Simulation summary

* perovskite erbium nickelate (Pnma): r2SCAN density 8.84 g cm⁻³, energy relative to the most stable decomposition products -50 meV per atom
* La2TlIn (P4/mmm): r2SCAN density 7.93 g cm⁻³, energy relative to the most stable decomposition products 10 meV per atom, cohesion energy 3.68 eV/atom, DOS at the Fermi level 0.59 per eV per atom
* Ni2Ga3Ge (R3m): r2SCAN density 7.46 g cm⁻³, energy relative to the most stable decomposition products 57 meV per atom, cohesion energy 3.92 eV/atom, DOS at the Fermi level 0.35 per eV per atom
* Nb3W (Fm-3m): r2SCAN+rVV10 density 11.16 g cm⁻³, energy relative to the most stable decomposition products 10 meV per atom, cohesion energy 7.20 eV/atom, DOS at the Fermi level 1.05 per eV per atom
* Zr15NiSi16 (Cm): r2SCAN density 5.55 g cm⁻³, energy relative to the most stable decomposition products 77 meV per atom, cohesion energy 6.02 eV/atom, DOS at the Fermi level 0.33 per eV per atom
* ordered Ca3Mg0.875Hg0.125O4 (Fmmm): r2SCAN0 density 3.77 g cm⁻³, energy relative to the most stable decomposition products 92 meV per atom
* Zr3O (R-3c): r2SCAN+rVV10 density 6.74 g cm⁻³, energy relative to the most stable decomposition products -13 meV per atom, cohesion energy 6.75 eV/atom, DOS at the Fermi level 0.34 per eV per atom
* Zr4PdGa (P4/mcc): r2SCAN density 7.37 g cm⁻³, energy relative to the most stable decomposition products 17 meV per atom, cohesion energy 5.44 eV/atom, DOS at the Fermi level 0.73 per eV per atom